Calculated properties

Within r²SCAN+rVV10, a gain peak (mostly the C-O stretch of CO bonded to Ru) in the infrared difference spectrum (after less before, reacting groups only, field normal to the surface, 20 cm-1 line width) of the step CoCp(CO)2 → Co(C5H5)(CO)* + CO* on adsorbate-free Ru(0001) (1.0 nm² cell) (remark: not checked against measurements; the product may have lower forms) is found to have an infrared intensity per cell of a single line as high as the gain peak of 120 km/mol.
Platinum on the zirconium site (PtZr) in monoclinic ZrO<sub>2</sub> (net spin 1 μB at charge -1 and 0 μB at charge -2, in a metastable form at charge -1) was studied in DD-r²SCAN (remark: one charge is never the lowest (negative U); such values missed their lab check), where its full width at half maximum of the emission band at 0 K for electron capture at charge -1 equals 0.50 eV.
Within r²SCAN+rVV10//rev-vdW-DF2, the reaction Ni(EtCp)2* → Ni(EtCp)* + (EtCp)* on Ni/Si-terminated NiSi(111) precovered with 1.3 (EtCp) per nm² (1.54 nm² cell) (remark: the same calculation in rev-vdW-DF2 missed its lab check on clean surfaces' barriers; DFT didn't follow the whole path; the clean surface's cell may differ in width; the clean surface's value is doubtful) is found to have a change in apparent activation energy relative to the clean surface, both measured from the gas phase of 0.78 eV.
Within B2GP-PLYP-D3(BJ)//ωB97X-D3(BJ), gaseous Fe(CO)3(py)⁻ (doublet, anion of: tricarbonyl(pyridine)iron) is found to have a ΔE<sub>elec</sub> (quartet − doublet) of 0.33 eV.
the thermal ALD cycle Ti(CH<sub>3</sub>)Cl<sub>3</sub> → purge → SiH<sub>4</sub> → purge for Ti<sub>5</sub>Si<sub>3</sub> on the Si/Ti-terminated (0001) surface of Ti<sub>5</sub>Si<sub>3</sub> (doses: 10 Pa for 2 s then 100 Pa for 10 s, with 5 s purges) was studied in a mean-field microkinetic model on r²SCAN+rVV10//rev-vdW-DF2 (worse than guessing on published processes) (remark: this model missed its lab check; growth from the precursor alone may be false; the model has no sink for the precursor's carbon, so any that stays limits growth; saturation is unsure, as dense layers rebuild the surface; no growth of Ti5Si3, with solid TiC favoured; that may be false, as this functional puts deposition too far uphill), where its net Si GPC at 100 °C equals 0.00 atoms/nm² and its net Ti GPC at 100 °C equals 0.00 atoms/nm².
Within DFT (PBEsol), Sb_6 cluster adsorbed on Ag(111) (unreacted with the surface) (remark: the same calculation in r2SCAN+rVV10 missed its lab check; a larger cell may hold a lower, longer shape) is found to have a heaped or upright minus flat-lying energy difference of 1.09 eV.
Within ωB97M-V//ωB97X-D3(BJ), the gas-phase dissociation MoF5(hmds)⁺ → MoF4(hmds) + F⁺ (hmds: bis(trimethylsilyl)amido) (remark: not checked against measurements; the ion is at best metastable) is found to have an energy of dissociation at 0 K of 11.21 eV.
Within PBEsol ΔSCF on r²SCAN+rVV10 geometries, a C atom (in C4H10AlO; bonded to 3 H and C; one of 2 alike) of reacted AlMe2(OiPr) (split into C4H10AlClO (with Cl from the slab, with no bond to the surface) and CH3 (on Si)) on Si(111) surface with each outermost Si atom capped by one Cl atom (coverage 0.87 per nm²) (remark: its lab check passed, but had no case like this; other products may be lower) is found to have a C 1s binding energy (referenced to the vacuum level of the adsorbate-free surface, calibrated to one measured line) of 289.57 eV.
The reaction O-H* + O-TiCl3* → (O)2TiCl2* + HCl (later ligand exchange; following O-H* + TiCl4 → O-TiCl3* + HCl; the grafted Ti is bonded to two O and one OH of the surface) on OH-covered a-Ta<sub>2</sub>O<sub>5</sub> with 4.7 OH nm⁻² (1.27 nm² cell) was studied in RPBE//r²SCAN+rVV10 (remark: r2SCAN+rVV10 missed its lab check on barriers; may be largely strain; one patch of a glass that a learned potential made), where its energy barrier equals 0.42 eV and its reverse barrier from the adsorbed products equals 0.62 eV.
Within r2SCAN meta-GGA, an O atom (bonded to 1 In, 1 Ga and 1 Zn; 3.94 Å from the defect) at interstitial H (charge +1; as a hydroxyl; nearest metals Ga at 2.4 Å, Ga at 2.5 Å, Zn at 2.9 Å, In at 3.1 Å and Ga at 3.2 Å) in amorphous 1:2:1 indium-gallium-zinc oxide (remark: such values missed their lab check; a learned potential made the glass; the sign means little, as η is near 1) is found to have a ¹⁷O quadrupolar coupling constant C_Q of 5.34 MHz and an asymmetry parameter η of the electric field gradient tensor of 0.91.
Within LAK on r²SCAN geometries, an O atom (bonded to 1 Ga and 3 Zn; 3.20 Å from the defect) at an O vacancy (charge +2; the missing O was bonded to 2 Ga and 2 Zn; nearest metals Ga at 2.2 Å, Zn at 2.4 Å, Zn at 2.5 Å, Ga at 2.6 Å and Ga at 3.2 Å) in amorphous Ga-Zn oxide (Ga:Zn = 1:1) (remark: such values missed their lab check; a learned potential made the glass) is found to have a ¹⁷O quadrupolar coupling constant C_Q of 2.28 MHz.
S on N's site next to Ti on Al's site in wurtzite AlN (space group P63mc) (charge +1, spin 1/2, about Cs symmetry, nucleus: Ti with 4 N at 1.91 to 2.38 Å and 1 S at 2.36 Å, part of the defect and with the most spin) was studied in HSE06 hybrid DFT (remark: transition-metal guests' couplings missed their lab check; the orbital term is left out, and may be large), where its ⁴⁷Ti anisotropic hyperfine coupling b (A∥ = a + 2b) equals 14.6 MHz.